With DFT-r2SCAN, we obtain for a (01-18)-oriented surface of Ga₃CaN₃ [R3m, rhombohedral] (remark: may be polar) a surface energy of 1.4 J/m2.